First-principles data

Task: estimate the DFT (r2SCAN) result for Ca3GaO (space group Pm-3m).
Answer: heat of formation -1.5 eV per atom

Task: estimate the r²SCAN+rVV10 result for Ag$_{2}$PbAl$_{2}$Sn$_{3}$S$_{8}$ (space group P2$_{1}$).
Answer: heat of formation -0.7 eV per atom